crystal	space group	lab value	method	bulk modulus [GPa]
cubic BiK2Na	F-43m, no. 216	-	MACE-MPA-0 (machine-learned potential)	16
monoclinic AsBi2PSc4	P2/m, no. 10	-	HSE06	80
Ti6Ga2C	P-62m	-	PBEsol	151
hexagonal Ga3Pd2Sc3Si	P-62m, no. 189	-	PET-OMAD-S (machine-learned potential)	104
trigonal BaCaCu2P2	P-3m1, no. 164	-	PBEsol	74
monoclinic AlLu2O6Sn3	C2/m, no. 12	-	r2SCAN	127
tetragonal CuRuZn2	P4/mmm, no. 123	-	HSE06	159
tetragonal Ni4Ta	I4/m, no. 87	-	PBEsol	241
monoclinic Ag2In2SSe3	C2, no. 5	-	PBEsol	53
rock-salt AgCl	Fm-3m	bulk modulus 44.1 GPa (298 K, adiabatic)	r2SCAN	51
TiV2Au	F-43m	-	PBEsol	183
trigonal S4Se6Sn3Zr2	P3m1, no. 156	-	PET-OMat-S+D3(BJ) (machine-learned potential)	36